Q: What does HSE06 give for interstitial B in monoclinic HfO2 (space group P21/c)?
A: The shortest B–O bond length, q = -3 is 1.41 angstrom.